Computed values

formula & symmetry & case & method & remark & E$_{vac}$ − E$_F$ [eV] & experiment \\
\hline
CaRhAsF & P4/nmm, tetragonal & (100) slab, 10.0 Å thick & HISS & - & 3.7 & - \\
Ti3MoCu2 & P4/mmm & (110) surface, 6.7 Å film & HSE06 & - & 4.3 & - \\
Sc6SeS5 & C2/m & (010) surface, 5.5 Å film & r2SCAN+SOC & - & 2.8 & - \\
NiIn$_2$ & Fddd, orthorhombic & (010) slab, 9.4 Å thick & HSE06 & - & 4.1 & - \\
ordered NiSe$_{1.5}$S$_{0.5}$ & - & Ni$_{Se}^{0}$ defect (site 3 of 3) in a sheet, 36 atoms/cell & HISS & doubtful: this k-mesh is coarse for a metal & 5.7 & - \\
TiPt$_5$ & Cmmm, orthorhombic & (100) slab, 7.7 Å thick & r2SCAN & - & 5.2 & - \\
Pd3Te2 & Cmcm & (100) surface, 7.8 Å film & r2SCAN & - & 4.8 & - \\
Ni3InAl2 & P4/mmm & (110) surface, 6.2 Å film & LDA & - & 4.8 & - \\
alpha-Hf & - & (0001) slab, 12.5 Å thick & PBEsol & - & 4.5 & Hf (P63/mmc): work function = 3.53 eV (thermal work function, thermionic) \\
Ba$_2$AgCu & R3m, rhombohedral & (11-20) slab, 9.2 Å thick & SG4 & - & 2.4 & - \\
MgNiIn & Pnma, orthorhombic & (100) slab, 4.3 Å thick & r2SCAN & - & 3.6 & - \\
Ru5Rh & P-6m2 & (11-20) surface, 8.1 Å film & optB88-vdW & - & 4.8 & - \\
bcc Au & - & (311) slab, 6.4 Å thick & HISS & - & 5.1 & Au (Fm-3m): work function = 5.1 eV (photoelectric) \\
Ca2Ir2GaAl & C2/c & (001) surface, 4.2 Å film & BLYP & doubtful & 2.2 & - \\
VSn$_4$Se$_{10}$ & C2/m, monoclinic & two-dimensional (2D) nanosheet, layer count 1 & HSE06+D3(BJ) & doubtful: this k-mesh is coarse for a metal & 6.4 & - \\
Mg5Y & P4/mmm & (101) surface, 6.7 Å film & r2SCAN & - & 3.6 & - \\
BaNiSn & P213 & (001) surface, 3.4 Å film & optB86b-vdW & doubtful & 3.4 & - \\
Pt$_5$Ni & Cmmm, orthorhombic & (010) slab, 17.4 Å thick & rMS-RPBEl & - & 5.5 & - \\
LaNiCu2 & P-1 & (001) surface, 18.0 Å film & HSE12s & - & 3.7 & - \\
Ni$_3$C & P6$_3$22, hexagonal & (11-20) slab, 9.0 Å thick & r2SCAN & - & 4.6 & - \\
MgScRhPd & - & film with its surfaces parallel to the (110) planes, approx. thickness 11 Å, Ag instead of the outermost Mg & PBEsol & - & 4.2 & - \\
TiSn$_2$TaS$_8$ & P2/m, monoclinic & two-dimensional (2D) nanosheet, 3-layer slab & rVV10 & doubtful: the cells may differ in a second way, such as a distortion that only some of them made, so their differences needn't come from the stated change & 6.0 & - \\
NbFeSe$_2$ & P2$_1$/c, monoclinic & two-dimensional (2D) nanosheet, layer count 1 & rVV10 & - & 4.7 & - \\
Cu2PSe4 & I-42m & (101) surface, 9.7 Å film & PBEsol & - & 5.3 & - \\
NiAu4 & I4/m & (101) surface, 10.0 Å film & AM05 & - & 5.0 & - \\
ZrMoSe$_4$ & - & As$_{Se}$ defect (next to 2 Mo and 1 Zr) in a sheet, 1/24 substitution & HSE06 & doubtful: a missing or small moment may come from starting with too little spin, or none & 5.4 & - \\
Au$_2$Ag$_3$In$_2$ & C2/m, monoclinic & (100) slab, 9.6 Å thick & HSE06 & doubtful & 4.1 & - \\
SrAuAs & P6$_3$/mmc, hexagonal & (11-20) slab, 6.7 Å thick & PBEsol & doubtful & 4.0 & - \\
Fr$_2$NbBr$_6$ & Fm-3m, cubic & (110) slab, 7.6 Å thick & HISS & - & 4.7 & - \\
In$_3$SbTe$_2$ & Immm, orthorhombic & (100) slab, 4.3 Å thick & LDA & doubtful & 4.7 & - \\
GdNiAl & P-62m, hexagonal & (10-10) slab, 17.7 Å thick & PBEsol & - & 3.0 & - \\
Sc$_3$Zr & P-6m2, hexagonal & (11-20) slab, 9.8 Å thick & rev-vdW-DF2 & - & 3.3 & - \\